First-principles data

ordered In0.6Al0.4P (No. 119), (100) surface plane, d_slab = 8.1 Å by GGA-PBE (remark: doubtful: it includes the strain energy of another functional's geometry) → surface energy 0.67 J/m^2
α-Ta2C (P-3m1), (10-10) surface, 8.0 Å film by PET-OMat-S (machine-learned potential) → surface energy 3.22 J/m^2
Nb2CN (No. 59), (001) surface plane, d_slab = 12.5 Å by GGA-PBEsol → surface energy 2.19 J/m^2
NbTaNa2O6 (No. 148), (11-20) surface plane, d_slab = 11.1 Å by GGA-PBE → surface energy 0.84 J/m^2